[DFT (r2SCAN)] Ni2Si [Pnma]: shear modulus = 71.7 GPa, Young's modulus = 194 GPa, Poisson ratio = 0.35, density = 7.56 g/cm³, hydrostatic bulk modulus = 210 GPa, universal anisotropy index = 0.26 [measured: Young's modulus 160.88 GPa, density 7.4 g/cm³ (orthorhombic, 298 K), bulk modulus 147 GPa (orthorhombic Pbnm, x-ray diffraction)]
[DFT (r2SCAN)] Zr7In3N2 [Cmmm]: reflectance (450 nm) = 56 %, reflectance (550 nm) = 52 %, reflectance (633 nm) = 50 %, reflectance (650 nm) = 50 %
[r2SCAN+U shifted to the HSE06 gap] Na2VOF4 [No. 15]: refractive index at long wavelengths = 1.51, electronic permittivity = 2.29, refractive index at 589 nm = 1.53, birefringence at long wavelengths = 0.178, birefringence at 589 nm = 0.191, Abbe number = 50
[DFT (r2SCAN)] La2Pd2GeSb [P-6m2]: mean Bader charge (La) = 1.63 e, mean Bader charge (Pd) = -0.88 e, mean Bader charge (Ge) = -0.84 e, mean Bader charge (Sb) = -0.66 e
[r2SCAN+U] Sr2YUO6 [No. 14]: magnetisation = 0.076 T
[r2SCAN+rVV10] C2H8Br3CuNO [No. 2]: bulk over shear modulus = 2.38, longitudinal sound speed = 2.97 km/s, transverse sound speed = 1.54 km/s, mean sound speed = 1.73 km/s, Debye temperature = 221 K, minimum lattice thermal conductivity = 0.62 W/(m K)
[DFT (r2SCAN)] RaPbZrTiO6 [No. 99]: electrons per atom (filled shells, Pb 6s) = 1.8, band centre from the valence band top (filled shells, Pb 6s) = -6.01 eV, electrons per atom (filled shells, Pb 6p) = 0.9, band centre from the valence band top (filled shells, Pb 6p) = -3.30 eV, electrons per atom (filled shells, Zr 4d) = 1.9, band centre from the valence band top (filled shells, Zr 4d) = -3.03 eV
[DFT (r2SCAN)] Ti4CrBi2 [No. 140]: states at the Fermi level = 0.25 per eV per atom